DFT results

Formula & System & Method & Remark & Classical capture barrier from the configuration-coordinate curves (hole capture at charge +3) [eV] & Marcus capture barrier (hole capture at charge +3) [eV] \\
\hline
monoclinic hafnium(IV) oxide & molybdenum interstitial (Mo$_{\mathrm{i}}$), net spin 2 μB at charge +4 and 1 μB at charge +3 & DD-r2SCAN & the spin is unsure; an unsure charge correction; the host also self-traps holes; such barriers missed their lab check, and real ones can be far lower & 0.74 & 0.70 \\